Computed values

With RPBE, we obtain for an intact Si–O bond near the interface between HfSiO₄ and Si(001) (0.1 Å into the Si from interface 1, the upper (001) face of Si against HfSiO4, total charge 0, reaction: Si-O + H2 → Si-H + H-O) (remark: one path at one site in one model; not checked against measurements) an initial-state energy relative to the isolated neutral site and gas-phase H₂ of 0.52 eV, a saddle-point energy relative to the neutral site and H₂ at infinite separation of 2.65 eV and a ΔE_FS vs. neutral site + H₂(g) of 1.62 eV.
With HSE06+D3(BJ), we obtain for an O vacancy near the interface between amorphous HfO₂ and monolayer WS₂, HfO₂ on top (6.1 Å into the amorphous HfO2 from interface 1, total charge 0, reaction: the O vacancy + H2 → 2 H on its cations) (remark: one path at one site in one model; the H2 is bound to the site; not checked against measurements) an initial-state energy relative to the isolated neutral site and gas-phase H₂ of 0.08 eV, a saddle-point energy relative to the neutral site and H₂ at infinite separation of 0.19 eV and a ΔE_FS vs. neutral site + H₂(g) of -1.48 eV.
Calculations on a regular Si-O bond near the interface of nitrided SiO2 on Si0.75Ge0.25(110) strained to Si (0.0 Å into the amorphous SiO2 from interface 1, total charge 0, reaction: among the atoms of Si-O + H2, a step that breaks H-H and forms Si-H and O-H) with DFT-HSE06 (remark: one path at one site in one model; not checked against measurements) yield an initial-state energy relative to the isolated neutral site and gas-phase H₂ of 0.54 eV and a ΔE_FS vs. neutral site + H₂(g) of 1.69 eV.
With r2SCAN+rVV10, we obtain for a near-interfacial O vacancy in the am-Al₂O₃/SnO(001) heterostructure (7.6 Å into the SnO from interface 1, total charge 0, reaction: the O vacancy + H2 → 2 H on its cations) (remark: one path at one site in one model; not checked against measurements) an initial-state energy relative to the isolated neutral site and gas-phase H₂ of 1.11 eV, a saddle-point energy relative to the neutral site and H₂ at infinite separation of 1.36 eV and a ΔE_FS vs. neutral site + H₂(g) of 0.35 eV.